Q: What does PBE give for CdSn2O3 in Cm?
A: The average bond length from Cd to its 4 closest atoms is 2.340 Å.

Q: What does r²SCAN give for ZnCdS2 in Cm?
A: The average bond length from Cd to its 4 closest atoms is 2.543 Å.

Task: estimate the PBEsol result for CdSiO3 in No. 12.
Answer: average bond length from Cd to its 4 closest atoms 2.183 Å

Q: What does PBE give for Cu4MnCdSn2S8 in No. 38?
A: The average bond length from Cd to its 4 closest atoms is 2.549 Å.